At the DFT (r2SCAN) level, LaTiAlGe2 in No. 119 shows an absorption of a small sphere in water (400 to 700 nm) of 13 μm²/μm³ and an absorption of a small sphere in water (700 to 1350 nm) of 4.3 μm²/μm³.

According to DFT (r2SCAN), Mg2Au4ZnSn in R-3m has an absorption of a small sphere in water (400 to 700 nm) of 9.4 μm²/μm³ and an absorption of a small sphere in water (700 to 1350 nm) of 2.4 μm²/μm³.

According to DFT (r2SCAN), HfTiCSe in No. 187 has an absorption of a small sphere in water (400 to 700 nm) of 19 μm²/μm³ and an absorption of a small sphere in water (700 to 1350 nm) of 6.0 μm²/μm³.

According to DFT (r2SCAN), Hf10Ga6C in P-31m has an absorption of a small sphere in water (400 to 700 nm) of 16 μm²/μm³ and an absorption of a small sphere in water (700 to 1350 nm) of 5.7 μm²/μm³.

According to DFT (r2SCAN), Y3Pt2Ge3 in No. 63 has an absorption of a small sphere in water (400 to 700 nm) of 14 μm²/μm³ and an absorption of a small sphere in water (700 to 1350 nm) of 5.7 μm²/μm³.

According to DFT (r2SCAN), Au6ZnGa2 in No. 12 has an absorption of a small sphere in water (400 to 700 nm) of 17 μm²/μm³ and an absorption of a small sphere in water (700 to 1350 nm) of 2.3 μm²/μm³.

At the DFT (r2SCAN) level, LaNiIr in No. 187 shows an absorption of a small sphere in water (400 to 700 nm) of 10 μm²/μm³ and an absorption of a small sphere in water (700 to 1350 nm) of 2.6 μm²/μm³.

At the DFT (r2SCAN) level, La2AuGa7 in No. 99 shows an absorption of a small sphere in water (400 to 700 nm) of 12 μm²/μm³ and an absorption of a small sphere in water (700 to 1350 nm) of 4.0 μm²/μm³.

At the r²SCAN+rVV10 level, BaCdSb2 in I4/mmm shows an absorption of a small sphere in water (400 to 700 nm) of 8.4 μm²/μm³ and an absorption of a small sphere in water (700 to 1350 nm) of 12 μm²/μm³.

According to DFT (r2SCAN), Ba4Rh3C5 in No. 12 has an absorption of a small sphere in water (400 to 700 nm) of 18 μm²/μm³ and an absorption of a small sphere in water (700 to 1350 nm) of 9.4 μm²/μm³.

According to DFT (r2SCAN), CeB2C2 in No. 127 has an absorption of a small sphere in water (400 to 700 nm) of 18 μm²/μm³ and an absorption of a small sphere in water (700 to 1350 nm) of 14 μm²/μm³.

According to DFT (r2SCAN), CeSmN2 in R-3m has an absorption of a small sphere in water (400 to 700 nm) of 14 μm²/μm³ and an absorption of a small sphere in water (700 to 1350 nm) of 13 μm²/μm³.

At the DFT (r2SCAN) level, Sc6Ir2Ga in No. 71 shows an absorption of a small sphere in water (400 to 700 nm) of 17 μm²/μm³ and an absorption of a small sphere in water (700 to 1350 nm) of 5.1 μm²/μm³.

According to DFT (r2SCAN), VSi in P213 has an absorption of a small sphere in water (400 to 700 nm) of 14 μm²/μm³ and an absorption of a small sphere in water (700 to 1350 nm) of 4.8 μm²/μm³.

According to DFT (r2SCAN), Dy2CuGe6 in No. 38 has an absorption of a small sphere in water (400 to 700 nm) of 13 μm²/μm³ and an absorption of a small sphere in water (700 to 1350 nm) of 3.5 μm²/μm³.

At the DFT (r2SCAN) level, Sc4Pt3Zn in R-3m shows an absorption of a small sphere in water (400 to 700 nm) of 28 μm²/μm³ and an absorption of a small sphere in water (700 to 1350 nm) of 6.2 μm²/μm³.

At the DFT (r2SCAN) level, ScZr2Cu in No. 71 shows an absorption of a small sphere in water (400 to 700 nm) of 16 μm²/μm³ and an absorption of a small sphere in water (700 to 1350 nm) of 4.6 μm²/μm³.

According to DFT (r2SCAN), ZrTiSbAs in No. 164 has an absorption of a small sphere in water (400 to 700 nm) of 13 μm²/μm³ and an absorption of a small sphere in water (700 to 1350 nm) of 5.7 μm²/μm³.

According to DFT (r2SCAN), Ni2P (dinickel phosphide) in No. 225 has an absorption of a small sphere in water (400 to 700 nm) of 24 μm²/μm³ and an absorption of a small sphere in water (700 to 1350 nm) of 7.2 μm²/μm³.

At the DFT (r2SCAN) level, TbB12 (terbium dodecaboride) in No. 225 shows an absorption of a small sphere in water (400 to 700 nm) of 11 μm²/μm³ and an absorption of a small sphere in water (700 to 1350 nm) of 17 μm²/μm³.

According to DFT (r2SCAN), La3Au2Ga3 in No. 63 has an absorption of a small sphere in water (400 to 700 nm) of 21 μm²/μm³ and an absorption of a small sphere in water (700 to 1350 nm) of 6.0 μm²/μm³.

At the DFT (r2SCAN) level, Ag3ZnAl2 in Pmmn shows an absorption of a small sphere in water (400 to 700 nm) of 11 μm²/μm³ and an absorption of a small sphere in water (700 to 1350 nm) of 4.1 μm²/μm³.

At the DFT (r2SCAN) level, Zr3CoNi in No. 12 shows an absorption of a small sphere in water (400 to 700 nm) of 14 μm²/μm³ and an absorption of a small sphere in water (700 to 1350 nm) of 3.7 μm²/μm³.

At the DFT (r2SCAN) level, LaSc2S3 in No. 164 shows an absorption of a small sphere in water (400 to 700 nm) of 49 μm²/μm³ and an absorption of a small sphere in water (700 to 1350 nm) of 5.2 μm²/μm³.